We ran DFT-HSE06 on Co2AlSi2 (P-3m1) and found that its volume per atom is 11.9 Å³ per atom.

When C₁₆H₆N₄O₄ (P2₁, No. 4) (under 3 GPa) is calculated with HSE06+D3(BJ) (remark: doubtful: the cell isn't fully relaxed), the computed direct band gap is 2.083 eV.

We ran SevenNet-l3i5 (machine-learned potential) on Nb₂SbO₇F (Cmmm, No. 65) ((001) in-plane biaxial strain of +1.5%) and found that its strain energy per atom is 8.420 meV per atom and its mean biaxial stress (tension positive) is 6.852 GPa.

We ran DFT-PBEsol on LaKI₄ (P4/mmm, No. 123) and found that its conduction-band effective mass is 1.08 m₀.

We ran r²SCAN+D3(BJ) on VS2 (R3m) (on the lattice of TaS2) and found that its total magnetic moment per atom is 0.33 μ_B/atom.

We ran TM on HfTiVTe6 (P3m1) (+1.6% biaxial strain in the (0001) plane, other dimensions held) and found that its DOS within ~0.2 eV of E_F is 0.573 states/eV per atom, its spin polarization around the Fermi energy is 44.59 % and its largest single-site spin moment (m_max) is 1.528 Bohr magnetons.

When YMnRuGe2 (I-4m2) is calculated with r²SCAN+SOC, the total magnetic moment per atom is 0.56 μ_B/atom.

When Pt₆HfCr (P4/mmm, No. 123) is calculated with DFT-PBEsol, the volume per atom is 15.2 Å³ per atom.

We ran rVV10 on rhombohedral perovskite NiLaO₃ ((0001) in-plane biaxial strain of +3%) and found that its DOS within ~0.2 eV of E_F is 0.387 states/eV per atom.

When Al₄Ni₂CoIr (Fmmm, No. 69) is calculated with DFT (LDA), the DOS within ~0.4 eV of E_F is 0.491 states/eV per atom.

When Rb2CuAuC4 (P4/mmm) is calculated with BEEF-vdW, the Voigt–Reuss–Hill shear modulus is 14.08 GPa, the modulus of elasticity (Hill average) is 36.37 GPa, the c11 is 25.18 GPa, the c12 is 11.68 GPa and the c13 is 0.78 GPa.

We ran DFT-PBEsol on PuPb (Cmmm) and found that its computed energy gap is 0.00 eV.